First-principles data

- La2Au3Al4Ge (C222): r2SCAN+SOC density of states N(E) averaged over approximately EF ± 0.4 eV 0.382 states/eV per atom
- 4Hc-tantalum diselenide, point defect I_Se (site 2 of 4), 1 in 24: rVV10 density of states N(E) averaged over approximately EF ± 0.4 eV 0.675 states/eV per atom
- Pd6AuAg (P4/mmm), neutral point defect Ag_Au, 32-atom cell: mBEEF density of states N(E) averaged over approximately EF ± 0.4 eV 1.019 states/eV per atom
- Mg4Pt5Al (P4/mmm), neutral point defect Mg_Al, 40-atom cell: BEEF-vdW density of states N(E) averaged over approximately EF ± 0.4 eV 0.249 states/eV per atom
- Ti3NbCo8 (Cm), neutral point defect V_Ti (next to 12 Co, 3 Nb and 1 Ti), 36-atom cell: DFT-HSE06 density of states N(E) averaged over approximately EF ± 0.4 eV 0.830 states/eV per atom
- TaMo3S4Se4 (Pm): rVV10 density of states N(E) averaged over approximately EF ± 0.4 eV 0.334 states/eV per atom
- ScAl2 (P63/mmc), point defect Y_Sc, 1 in 12: TASK density of states N(E) averaged over approximately EF ± 0.4 eV 0.485 states/eV per atom
- TiTa2Nb5 (I4/mmm): DFT-HSE06 density of states N(E) averaged over approximately EF ± 0.4 eV 1.251 states/eV per atom